electron-impact ion-pair formation from gas-phase C5F10O producing CF3CFC(O)CF3⁻ and CF3⁺, parent molecule: perfluoro(3-methyl-2-butanone)
functional: B2GP-PLYP-D3(BJ)//ωB97X-D3(BJ)
remark: not checked against measurements
thermochemical threshold energy at 0 K: 9.09 eV